Crystal  Symmetry  System  Method  Remark  Result  measured
Y2ScAg  P4/mmm  point defect Ta_Sc, 1 of 8 replaced  MS-PBEl  -  density of states within about 0.4 eV of the Fermi level 1.298 states/eV per atom  -
(100) BaMg2AgGa surface  I4mm  9.3 Å slab  HSE06  -  work function 3.1 eV  -
In7GaSe4S4  P3m1  -  HSE06+D3(BJ)  -  computed widest gap near the Fermi level 1.367 eV; computed gap between filled and empty levels 1.367 eV  -
La3Pd2NiSn3  P31m  point defect Ga_Sn, 1 of 9 replaced  HSE06  -  density of states within about 0.4 eV of the Fermi level 0.274 states/eV per atom  -
V2Se  P4/nmm  sheet, 2 layers  HSE06+D3(BJ)  -  computed band gap 0.0 eV  -
cinnabar (HgS)  P3221  point defect Sn_S, 1 of 12 replaced  HSE06+D3(BJ)  -  substitution energy 2.1 eV  -
CrCo3  P4/mmm  neutral point defect Co_Cr, supercell size: 32 atoms  r2SCAN+rVV10  doubtful  density of states within about 0.4 eV of the Fermi level 0.844 states/eV per atom; spin polarisation near the Fermi level -31.35 %; net spin moment of the cell 45.7 μB; largest spin moment on one atom 2.499 μB  -
CoAl  P213  -  PET-OMat-S (machine-learned potential)  -  formation energy -0.4 eV/atom  CoAl (CsCl type, Pm-3m): formation enthalpy = -26.4 kcal/mol
(010) Ni3AgSn2Sb surface  Cm  10.3 Å slab  PBEsol  -  surface energy 1.1 J/m2  -
(110) B19 WIr surface  -  3.5 Å slab  PBEsol  -  work function 4.6 eV  -
(110) D4-ordered AgSbTe2 surface  -  15.0 Å slab  mBEEF  doubtful: the k-mesh, or the interpolation on it, may be too coarse  work function 4.5 eV  -
Y7RuO12  P1  dopants close together  PBEsol  -  net spin moment of the cell 2 μB; largest spin moment on one atom 0.707 μB  -
Ag3Hg2In3Te6Se2  P1  -  HSE06  -  formation energy -0.4 eV/atom  -
(11-20) RuTlTeO6 surface  P312  5.3 Å slab  r2SCAN  -  density of states within about 0.2 eV of the Fermi level 0.238 states/eV per atom; spin polarisation near the Fermi level 36.63 %; largest spin moment on one atom 0.468 μB  -
FrAt  Pm-3m  neutral point defect V_At, supercell size: 32 atoms  r2SCAN  doubtful: the moment doesn't fit the electron count, so bands are partly filled on this k-mesh  net spin moment of the cell 0.768 μB; largest spin moment on one atom 0.007 μB  -
ZrPdGe  Pnma  Al substituting for Ge, 1 in 8  r2SCAN  -  substitution energy 0.6 eV  -